Computed values

CrRh2(001) surface [No. 139], 11.0 Å thick | MS-PBEl | density of states within about 0.2 eV of the Fermi level: 1.082 states/eV per atom
PuCoC2 [No. 38] | HSEsol | density of states within about 0.2 eV of the Fermi level: 0.077 states/eV per atom | spin polarisation near the Fermi level: 78.88 % | largest spin moment on one atom: 4.519 μB
Hf2Rh2In [P4/mbm] | N12 (remark: doubtful) | density of states within about 0.2 eV of the Fermi level: 0.630 states/eV per atom
MgZrPdZn [F-43m] | WC | density of states within about 0.2 eV of the Fermi level: 0.510 states/eV per atom | mean Fermi velocity: 3.880 10⁵ m/s
YZrZn2 [No. 123] | MS-PBEl | density of states within about 0.2 eV of the Fermi level: 0.783 states/eV per atom | mean Fermi velocity: 2.438 10⁵ m/s
Y6GaSn2(10-10) surface [No. 189], 21.3 Å thick | DFT-r2SCAN | density of states within about 0.2 eV of the Fermi level: 1.290 states/eV per atom
VMo2 [Cmcm], (010) surface, 6.5 Å film | DFT (LDA) (remark: doubtful: the k-mesh, or the interpolation on it, may be too coarse) | density of states within about 0.2 eV of the Fermi level: 1.202 states/eV per atom
Ti2RhS4 [C2/m], (001) surface, 10.4 Å film | DFT (LDA) | density of states within about 0.2 eV of the Fermi level: 0.560 states/eV per atom
HfTa3Si2(110) surface [No. 42], 4.4 Å thick | AM05 | density of states within about 0.2 eV of the Fermi level: 0.774 states/eV per atom
MgNi2Si2(100) surface [No. 139], 5.7 Å thick | HSE12s | density of states within about 0.2 eV of the Fermi level: 0.377 states/eV per atom
Mg4Ag3Sn [R-3m] | DFT-r2SCAN | density of states within about 0.2 eV of the Fermi level: 0.271 states/eV per atom
TaRhNiZn [I-4m2], (100) surface, 7.7 Å film | DFT-PBEsol | density of states within about 0.2 eV of the Fermi level: 0.638 states/eV per atom
Ba3Al2Sn2(100) surface [No. 71], 6.9 Å thick | DFT-r2SCAN | density of states within about 0.2 eV of the Fermi level: 0.792 states/eV per atom
Ta4CN(010) surface [No. 12], 6.2 Å thick | DFT-HSE06 | density of states within about 0.2 eV of the Fermi level: 0.562 states/eV per atom
Ti3Cu4Si2(10-10) surface [No. 189], 20.9 Å thick | vdW-DF3-opt2 | density of states within about 0.2 eV of the Fermi level: 0.557 states/eV per atom
MgZnIn, (11-20)-oriented slab, thickness ~9 Å, Sn replacing the outermost In atoms | DFT-HSE06 | density of states within about 0.2 eV of the Fermi level: 0.444 states/eV per atom
CoCu6Al [No. 166] | DFT-PBEsol | density of states within about 0.2 eV of the Fermi level: 0.725 states/eV per atom | spin polarisation near the Fermi level: -52.27 % | elastic constant C11: 280.9 GPa | elastic constant C12: 118.4 GPa | elastic constant C13: 87.00 GPa | elastic constant C33: 310.1 GPa
LaPt3Sb(100) surface [No. 107], 8.3 Å thick | DFT-r2SCAN | density of states within about 0.2 eV of the Fermi level: 0.585 states/eV per atom
MoPt3Pd3, (0001) film, about 9 Å thick (on the ordered crystal's own axes), with Ni for the outermost Pd | DFT-PBEsol | density of states within about 0.2 eV of the Fermi level: 1.173 states/eV per atom
BaCa6 [No. 148] | optB86b-vdW | density of states within about 0.2 eV of the Fermi level: 1.415 states/eV per atom
L12 TiPd3(311) surface [No. 221], 3.5 Å thick | DFT-r2SCAN | density of states within about 0.2 eV of the Fermi level: 0.759 states/eV per atom
CoNi, (001)-oriented slab, film thickness ca. 8 Å, Miller–Bravais indices {10-11} in the hexagonal parent, Mn substitution at the outermost Co positions | DFT-PBEsol | density of states within about 0.2 eV of the Fermi level: 1.335 states/eV per atom | spin polarisation near the Fermi level: -47.64 % | largest spin moment on one atom: 3.151 μB
BaZn2AlSn(100) surface [No. 107], 11.5 Å thick | rev-vdW-DF2 | density of states within about 0.2 eV of the Fermi level: 0.368 states/eV per atom
BaCoSi2, (100) film, about 10 Å thick (on the ordered crystal's own axes), with Sr for the outermost Ba | AM05 | density of states within about 0.2 eV of the Fermi level: 0.768 states/eV per atom
Ca6GaAl(100) surface [No. 139], 13.1 Å thick | DFT (LDA) (remark: doubtful) | density of states within about 0.2 eV of the Fermi level: 0.956 states/eV per atom
La2Pd6Sn(10-11) surface [No. 164], 11.6 Å thick | DFT-HSE06 | density of states within about 0.2 eV of the Fermi level: 0.414 states/eV per atom
CaRhNiSi2(100) surface [No. 119], 5.9 Å thick | r²SCAN+rVV10 | density of states within about 0.2 eV of the Fermi level: 0.490 states/eV per atom
CrCo2(010) surface [No. 63], 6.4 Å thick | DFT-PBEsol | density of states within about 0.2 eV of the Fermi level: 1.319 states/eV per atom | spin polarisation near the Fermi level: -14.42 % | largest spin moment on one atom: 0.986 μB
HfAu5(100) surface [No. 12], 4.4 Å thick | DFT-HSE06 | density of states within about 0.2 eV of the Fermi level: 0.366 states/eV per atom
Ta2WMo6, (100)-oriented slab, ~12 Å thick, indexed on the ordered crystal's axes, outermost Mo replaced by Nb | rev-vdW-DF2 | density of states within about 0.2 eV of the Fermi level: 0.605 states/eV per atom
Au6Cu5In, (001)-oriented slab, t_film ≈ 13 Å, surface ∥ parent {110}_cubic | N12 | density of states within about 0.2 eV of the Fermi level: 0.263 states/eV per atom
Mo2O3, (10-11) film, about 10 Å thick, with S for the outermost O | DFT-r2SCAN | density of states within about 0.2 eV of the Fermi level: 0.349 states/eV per atom